Simulation summary

- non-crystalline SiO₂ carrying 4.1 OH per nm² of surface, O atom (in a molecule with no bond to the surface; bonded to H and C; donating an H bond to O) of intact adsorbed tBuCOOH, at a coverage of 0.69/nm²: r²SCAN on r²SCAN+rVV10 geometries (remark: one small patch, and a learned potential made the glass; the surface is metastable, as it has a lower form) O Bader charge (ground state) -1.27 e, Bader charge on O in the core-hole state, including the charge of the hole -0.76 e, change in adsorbate Bader electron population from the ground state to the core-hole state (overestimates electron transfer) 0.11